According to HISS, chlorine substituting for oxygen in amorphous InGaZnO4 with a low density of 5.24 g/cm³ (at an O site originally bonded to Ga at 1.81 Å, Ga at 1.86 Å, Zn at 2.00 Å) (remark: a learned potential made the glass; not checked against measurements; one site in one model; a lower form exists) has a Fermi level, counted upwards from the conduction band minimum, at which the ion takes two electrons and parts into a neutral O vacancy and a distant ion (charge +1) of 0.21 eV.